Computed values

[CCSD(T)//PBE0-D3(BJ)] the gas-phase reaction MoF4 + NH3 → MoF3(NH2) + HF (remark: not checked against measurements): reaction enthalpy change, ΔH_rxn (298 K) = 26.7 kJ/mol
[ωB97M-V//ωB97X-D3(BJ)] gas-phase silyl group transfer between Co(CH2CHCH2)(CO)3 and SiH4 producing Co(SiH3)(CO)3 and CH3CHCH2 (remark: not checked against measurements): enthalpy change from reactants to products at 298 K = 33.8 kJ/mol, reaction Gibbs free energy (T = 100 °C, p = 1 bar) = 12.4 kJ/mol, reaction Gibbs free energy (T = 200 °C, p = 1 bar) = 6.9 kJ/mol, reaction Gibbs free energy (T = 300 °C, p = 1 bar) = 1.5 kJ/mol, reaction Gibbs free energy (T = 400 °C, p = 1 bar) = -3.8 kJ/mol
[CCSD(T)//ωB97X-D3(BJ)] vapor-phase conversion of WO2Cl2 and SiH3 into WO2Cl and SiH3Cl by an abstraction mechanism (remark: the same calculation in ωB97M-V missed its lab check on transition metals' reaction enthalpies; strong spin-orbit coupling is left out): enthalpy change from reactants to products at 298 K = -9.2 kJ/mol
[CCSD(T)//PBE0-D3(BJ)] gas-phase reaction SiH3(NiPr2) + HF → SiH2F(NiPr2) + H2: reaction enthalpy change, ΔH_rxn (298 K) = -146.0 kJ/mol
[PBE0-D3(BJ)] gas-phase reaction AlH2Cl → AlH2 + Cl (remark: not checked against measurements): molar enthalpy of reaction at 298 K = 489.5 kJ/mol, entropy of reaction at 298 K and 1 bar = 125 J/(mol K)
[r2SCAN-D4//ωB97X-D3(BJ)] gas-phase abstraction reaction of Cl atoms with AlH(CH3)2 to give Al(CH3)2 and HCl: enthalpy change from reactants to products at 298 K = -87.1 kJ/mol
[PW6B95-D3(BJ)//ωB97X-D3(BJ)] gas-phase abstraction reaction of H atoms with ReF6 to give ReF5 and HF (remark: the same calculation in ωB97M-V missed its lab check on transition metals' reaction enthalpies; strong spin-orbit coupling is left out): enthalpy change from reactants to products at 298 K = -187.7 kJ/mol
[r2SCAN-D4//ωB97X-D3(BJ)] gas-phase oxidative addition Pt(CH3)2(cod) + SiH2Cl2 → PtH(SiHCl2)(CH3)2(cod), cod: 1,5-cyclooctadiene (remark: the same calculation in ωB97M-V missed its lab check on transition metals' reaction enthalpies): enthalpy change from reactants to products at 298 K = -18.3 kJ/mol
[ωB97M-V//PBE0-D3(BJ)] the gas-phase reaction AlH(CH3)Cl → AlCl + CH4 (remark: not checked against measurements): molar enthalpy of reaction at 298 K = 52.9 kJ/mol
[PW6B95-D3(BJ)//ωB97X-D3(BJ)] the gas-phase protolysis ScCp3 + HCOOH → Sc(HCOO)Cp2 + CpH (remark: the same calculation in ωB97M-V missed its lab check on transition metals' reaction enthalpies): enthalpy change from reactants to products at 298 K = -112.7 kJ/mol
[PBE0-D3(BJ)//ωB97X-D3(BJ)] gas-phase silyl group transfer between ScCl3 and SiH4 producing Sc(SiH3)Cl2 and HCl (remark: not checked against measurements): enthalpy change from reactants to products at 298 K = 211.9 kJ/mol
[ωB97M(2)//PBE0-D3(BJ)] gas-phase reaction Ge(tBu)Cl3 → GeHCl3 + Me2C=CH2 (remark: not checked against measurements): reaction enthalpy change, ΔH_rxn (298 K) = 133.8 kJ/mol
[ωB97M-V//PBE0-D3(BJ)] gas-phase reaction ZnH(OEt) → ZnH2 + MeCHO (remark: not checked against measurements): reaction enthalpy change, ΔH_rxn (298 K) = 101.1 kJ/mol, reaction free energy at 298 K and 1 bar = 62 kJ/mol, reaction free energy at 500 K and 1 bar = 33 kJ/mol, reaction free energy at 700 K and 1 bar = 5 kJ/mol
[r2SCAN-D4//PBE0-D3(BJ)] the gas-phase reaction CH3NHCH2CH2N(CH3)CH3 → CH3N(CH3)CH2CH2NCH2 + H2 (remark: not checked against measurements): molar enthalpy of reaction at 298 K = 101.5 kJ/mol
[optB88-vdW//PBE0-D3(BJ)] the gas-phase reaction SiH3CH2CHCH2 → CH2CHCH2 + SiH3: molar enthalpy of reaction at 298 K = 276.0 kJ/mol
[r2SCAN-D4//ωB97X-D3(BJ)] gas-phase insertion reaction of SiF2 with TaI5 giving Ta(SiF2I)I4 (remark: the same calculation in ωB97M-V missed its lab check on transition metals' reaction enthalpies; the bond is only partly broken in the product): enthalpy change from reactants to products at 298 K = -130.1 kJ/mol